Compound  System  Method  Remark  Thermodynamic threshold energy at 0 K [eV]
gas-phase dissociative ionization e⁻ + Ir(C5Me5)(cod) → Ir(cod)⁺ + C5Me5 + 2 e⁻  cod: 1,5-cyclooctadiene  B2GP-PLYP-D3(BJ)//ωB97X-D3(BJ)  not checked against measurements  11.24
gas-phase dissociative electron attachment e⁻ + AlCl2(NEtMe) → AlCl(NEtMe)⁻ + Cl  -  r2SCAN-D4//ωB97X-D3(BJ)  not checked against measurements  3.44
Ir(PF₃) + H⁻ channel of DEA to gaseous IrH(PF₃)  -  CCSD(T)//ωB97X-D3(BJ)  not checked against measurements; includes a large, rough spin-orbit shift  2.11
gas-phase dissociative electron attachment e⁻ + n-C6H14 → nBu⁻ + C2H5  parent molecule: hexane  ωB97M-V//ωB97X-D3(BJ)  not checked against measurements  3.75
Ti(SiH₃)Cl₂ + Cl⁻ channel of DEA to gaseous Ti(SiH₃)Cl₃  -  ωB97M-V//ωB97X-D3(BJ)  not checked against measurements; unsure, as CCSD(T) disagrees  0.56
the gas-phase dissociative electron attachment e⁻ + SnOBr → SnBr + O⁻  -  ωB97M-V//ωB97X-D3(BJ)  not checked against measurements  1.88
dissociative ionization of gaseous Ir(CO)(NO) by electron impact to give Ir(CO) + NO⁺ + 2 e⁻  -  CCSD(T)//ωB97X-D3(BJ)  not checked against measurements; some of this molecule's thresholds have a large triples correction  11.82
gas-phase dissociative electron attachment e⁻ + InCp → In⁻ + Cp  -  CCSD(T)//ωB97X-D3(BJ)  not checked against measurements; an atom's spin-orbit lowering may be too small  2.94
gas-phase dissociative electron attachment e⁻ + TiMeCl2 → TiMeCl + Cl⁻  -  PBE0-D3(BJ)//ωB97X-D3(BJ)  not checked against measurements  1.24
gas-phase dissociative ionization e⁻ + MoCpCl(CO)2 → MoCl(CO)2 + Cp⁺ + 2 e⁻  -  r2SCAN-D4//ωB97X-D3(BJ)  not checked against measurements; a ground state's spin is unsure  12.07
the gas-phase dissociative ionization e⁻ + CH2FCN → CHFCN + H⁺ + 2 e⁻  parent molecule: fluoroacetonitrile  ωB97M-V//ωB97X-D3(BJ)  -  17.33
gas-phase dissociative electron attachment e⁻ + PGMEA → CH3CHOC(O)CH3⁻ + CH2OMe  parent molecule: 1-methoxy-2-propyl acetate  B2GP-PLYP-D3(BJ)//ωB97X-D3(BJ)  not checked against measurements  3.18
gas-phase dissociative electron attachment e⁻ + GaMe(NMe2) → Ga(NMe2) + CH3⁻  -  B2GP-PLYP-D3(BJ)//ωB97X-D3(BJ)  not checked against measurements  1.11
CrCl₃ + Cl⁻ channel of DEA to gaseous CrCl₄  -  B2GP-PLYP-D3(BJ)//ωB97X-D3(BJ)  not checked against measurements  -0.72
gas-phase dissociative electron attachment e⁻ + GeMe2(OMe) → GeMe2 + OCH3⁻  -  r2SCAN-D4//ωB97X-D3(BJ)  not checked against measurements; a structure keeps a stray imaginary mode  1.30
gas-phase dissociative ionization e⁻ + MoO2EtCl → MoO2Et + Cl⁺ + 2 e⁻  -  r2SCAN-D4//ωB97X-D3(BJ)  not checked against measurements  17.43
the gas-phase dissociative electron attachment e⁻ + RuCl(CO) → Ru(CO)⁻ + Cl  -  B2GP-PLYP-D3(BJ)//ωB97X-D3(BJ)  not checked against measurements; a ground state's spin is unsure; spin-contaminated  2.38
the gas-phase dissociative electron attachment e⁻ + Hf(iPr)(OMe)3 → Hf(OMe)3 + iPr⁻  -  PBE0-D3(BJ)//ωB97X-D3(BJ)  not checked against measurements  3.22
process IrCl₂Br₂(g) + e⁻ → IrClBr₂(g) + Cl⁺(g) + 2e⁻  -  B2GP-PLYP-D3(BJ)//ωB97X-D3(BJ)  not checked against measurements; a ground state's spin is unsure  15.24
the gas-phase dissociative ionization e⁻ + C5F10O → (CF3)2CFCO⁺ + CF3 + 2 e⁻  parent molecule: perfluoro(3-methyl-2-butanone)  r2SCAN-D4//ωB97X-D3(BJ)  -  11.73
the gas-phase dissociative ionization e⁻ + Mo(O)EtCl → Mo(O)Et + Cl⁺ + 2 e⁻  -  B2GP-PLYP-D3(BJ)//ωB97X-D3(BJ)  not checked against measurements; a ground state's spin is unsure  17.66
dissociative electron attachment to gas-phase SnOI₂ yielding SnOI⁻ + I  -  PBE0-D3(BJ)//ωB97X-D3(BJ)  not checked against measurements  -1.39
dissociative electron attachment to gas-phase RuO₂Cl₂ yielding RuOCl₂⁻ + O  -  r2SCAN-D4//ωB97X-D3(BJ)  not checked against measurements  1.45
the gas-phase dissociative ionization e⁻ + SnF2Cl2 → SnF2Cl⁺ + Cl + 2 e⁻  -  B2GP-PLYP-D3(BJ)//ωB97X-D3(BJ)  not checked against measurements  13.05